Simulation summary

Within r2SCAN with a full core hole, an O atom (neighbours In at 2.00 Å (which has 5 O), In at 2.05 Å (5 O), In at 2.11 Å (6 O)) in amorphous oxide with a metal composition of In:Ga:Zn = 2:1:1 (pristine, quenched model 5, 1 eV broadening, energies calibrated against the measured ZnO peak) (remark: such values missed their lab check; a learned potential made the glass) is found to have an onset of the O K-edge absorption (where the cross-section reaches 0.25 Mb) of 531.53 eV, a centroid of the O K-edge absorption (over 528 to 548 eV) of 538.44 eV, a peak energy of the O K-edge absorption (1st of 2 peaks) of 533.9 eV and a peak energy of the O K-edge absorption (2nd of 2 peaks) of 538.6 eV.

An ordered monolayer of the sulfonic acid C10H5F17O3S (R-SO3H → RSO3* + ½ H2, R = 1H,1H,2H,2H-perfluorodecyl) on pristine Ta(110) (coverage 3.26 molecules nm⁻², 1 per surface cell) was studied in r2SCAN+rVV10 on rev-vdW-DF2 geometries (remark: this kind of calculation missed its lab check; such changes were mostly too negative), where its change in work function on coating equals -1.56 eV.

Within DD-PBE0 on HSE06 geometries, a pair made of Ge on the Al site and F on the O site in α-Al₂O₃ (space group R3̄c, No. 167) (charge +1, spin 1/2, about C1 symmetry, nucleus: O with 3 Al at 1.85 to 1.99 Å and 1 Ge at 1.89 Å, 1.89 Å from the atom with the most spin) (remark: this charge is never the stable one) is found to have an isotropic ¹⁷O hyperfine coupling a of -97.5 MHz, an axial ¹⁷O hyperfine coupling b (A∥ = a + 2b) of -19.0 MHz, a quadrupole coupling eQVzz/h of ¹⁷O of 3.30 MHz and a net spin on the atom (in its Voronoi cell) of 0.110 electrons.

B on C's site next to Si on C's site in 4H-SiC (space group P63mc) (in its lowest form at each charge) was studied in DD-r2SCAN (remark: not checked against measurements), where its relaxation volume (charge -1, Fermi level at the valence band top) equals 20.9 Å³, its relaxation volume (charge -1, Fermi level at the conduction band bottom) equals 20.4 Å³, its slope of the formation energy with tensile biaxial strain in the (001) plane (charge -1, Fermi level at the valence band top) equals -514 meV/%, its slope of the formation energy with tensile strain under uniaxial stress along [100] (charge -1, Fermi level at the valence band top, minimum over orientations) equals -209 meV/% and its slope of the formation energy with tensile strain under uniaxial stress along [100] (charge -1, Fermi level at the valence band top, maximum over orientations) equals -197 meV/%.